Simulation summary

Calculations on a silicon dangling bond with two O back-bonds and one Si back-bond near the SiO₂/Si(001) interface (model no. 2) (0.9 Å into the amorphous SiO2 from interface 1, total charge 0, reaction: Si-H + NH3 → Si-NH2 + H2) with r2SCAN + transition-state theory with a kT/h prefactor (remark: one path at one site in one model; not checked against measurements) yield a log10 of the ZPE-corrected forward rate constant in s⁻¹ at 125 °C of -0.3, a log10 of the ZPE-corrected forward rate constant in s⁻¹ at 400 °C of 5.3, a log10 of the reverse-reaction rate per second with zero-point vibrational energy correction, 125 °C of 3.8 and a log10 of the reverse-reaction rate per second with zero-point vibrational energy correction, 400 °C of 7.7. With GGA-PBEsol, we obtain for a cluster of 5 zinc atoms on hydroxylated monoclinic HfO₂(-111) with 2.3 terminal OH per nm² and 2.3 bridging OH per nm² (lowest-lying isomer found, unreacted with the support) (remark: the same calculation in r2SCAN+rVV10 missed its lab check) an E_b = [n E_adatom/slab − E_cluster/slab − (n − 1) E_slab]/n of 0.31 eV, a detachment energy of one atom to an isolated adatom of 0.49 eV, an E_form per atom (vs. bulk metal) of 0.95 eV, a per-atom atomization energy of the supported cluster, to free atoms and the bare surface of 0.63 eV and a binding energy relative to separate adsorbed clusters of 3 and 2 atoms (positive if bound) of 1.09 eV.